tetragonal ordered In0.5Al0.5P (P-4m2) by DFT-PBE → electron effective mass 0.15 m_e
HfZr2TiO8 (Pm) by DFT (LDA) → electron effective mass 1.03 m_e
monoclinic InGa5N6 (Cm), (001) plane strained biaxially by +1%, remaining dimensions unchanged by DFT-PBEsol → electron effective mass 0.13 m_e
HfZr3O8 (Amm2) by mBJ → electron effective mass 1.12 m_e
GaP (R-3m), -2.4% biaxial strain in the (10-10) plane, other dimensions held by DFT-PBE (remark: doubtful) → electron effective mass 0.27 m_e [measured: GaP (F-43m): electron mass 0.25 m_e (n-type, cyclotron mass, B along [100], pulsed-field cyclotron resonance)]
h-BN, -3% biaxial strain parallel to (0001) by SCAN → electron effective mass 0.53 m_e
rhombohedral Pb2SnHfO6 (R3m) by DFT-PBE → electron effective mass 0.36 m_e
orthorhombic SiO2 (Pna21) by SCAN → electron effective mass 0.54 m_e [measured: SiO2 (amorphous): electron mass 0.5 m_e (film, tunnelling effective mass, thermally grown thin oxide, Fowler-Nordheim tunnelling)]